DFT results

Crystal; Symmetry; System; Functional; Calculated bandgap [eV]; observed
rhombohedral GeTe; -; -1.5% isotropic strain within the (0001) plane; HSE06@PBE; 0.45; unstrained GeTe (R3m): optical gap = 0.8 eV (crystalline, approximate absorption edge, probably Burstein-shifted above the true gap)
Y3Si2F; No. 115; -; HSEsol; 0.00; -